As2EuPt2 in P4/nmm, no. 129 by DFT (r2SCAN) -> mean Bader basin volume (Eu) 18.9 Å³, mean Bader basin volume (Pt) 21.7 Å³, mean Bader basin volume (As) 17.7 Å³